DFT results

Task: estimate the DFT-PBE result for TaSbO5 (I4mm) (remark: doubtful).
Answer: calculated minimum vertical band gap 1.821 eV

Q: What does RPBE give for AlGaAs2 (No. 156) (cell parameters taken from AlGaP2) (remark: doubtful)?
A: The average high-frequency dielectric constant is 10.22 and the static refractive index n(0) averaged over directions is 3.197.

Task: estimate the hybrid DFT (HSE06) result for Hf2Sn2PtSe10 (No. 156).
Answer: calculated VBM–CBM gap 0.49 eV

Task: estimate the CHGNet 0.3.0 (machine-learned potential) result for SnPb3Se4 (Cmmm) (-0.75% biaxial strain in the (001) plane).
Answer: average volume per atom 29.3 A^3/atom